Computed values

Hf2N2O [I4/mmm] was studied in HSE06@PBE, where its theoretical VBM–CBM gap equals 3.12 eV.
AlGaO3 [R3c] (-0.5% uniaxial strain along [0001]) was studied in PBEsol, where its direction-averaged hole mass m_h (harmonic mean) equals 1.515 m_0 and its total energy per atom referenced to zero strain equals 0.282 meV per atom.
Within PET-OMAD-S+D3(BJ) (machine-learned potential), epsilon-InSe (+3% (0001) biaxial strain) is found to have a lowest ω_opt(Γ) (< 0 if imaginary) of 24.43 cm-1.
cubic antiperovskite Ca3NP was studied in MACE-MPA-0 (machine-learned potential) (remark: without LO-TO splitting), where its highest optical phonon frequency at Γ equals 363 cm-1.
Within PBE, ordered PbZr0.5Ti0.5O3 [P4mm] is found to have a length of lattice vector a of 4.002 angstrom, a unit-cell parameter c of 8.911 angstrom, a density of 7.557 g/cc, a ⟨d_NN⟩ of 2.068 angstrom, a smallest first-neighbour distance of zirconium of 1.949 angstrom and a longest Zr bond length in the first coordination shell of 2.078 angstrom.
Within r2SCAN, As1 B3 Sb2 [I-4m2] is found to have a mean atomic volume of 16.6 Å3/atom.
ordered SrZr0.5Ti0.5O3 [P4mm] was studied in rigid-ion Morse (force field) (remark: doubtful), where its mean atomic volume equals 13.3 Å3/atom.
Within PBEsol, C1 Cd1 Ge1 S1 [Pmm2] (remark: without LO-TO splitting) is found to have a highest optical phonon frequency at Γ of 721 cm-1.